Within LDA, In at the Ge position ($\mathrm{In_{Ge}}$) in a sheet of GeSc$_{2}$Te$_{4}$ (substituted fraction x = 1/4) (remark: doubtful) is found to have a net spin moment of the cell of 0.000 μB and a largest spin moment on one atom of 0.000 μB. Within PBEsol, a (100)-oriented slab of WMo (~8 Å thick, outermost Mo replaced by Re) is found to have a work function of 4.3 eV. Within PBE, InAlPAs (R3m) (remark: doubtful: it includes the strain energy of another functional's geometry) is found to have an energy of formation of -0.3 eV per atom. Within SCAN, Hf4CN3 (Pm-3m) is found to have a density of states within about 0.4 eV of the Fermi level of 0.244 states/eV per atom and an energy of mixing from HfN and HfC in the Fm-3m structure of -51.73 meV/atom.